- the reaction Mo(PhEt)* → Mo* + PhEt* on Mo(110) precovered with 8.0 O per nm², 1.12 nm² cell, PhEt: ethylbenzene: optB88-vdW//rev-vdW-DF2 (remark: the same calculation in rev-vdW-DF2 missed its lab check on clean surfaces' barriers; the layer rearranges into a higher form than its reference, and a lower one may exist; only an estimate, as no saddle converged) E_a,rev (from separately adsorbed products) 1.43 eV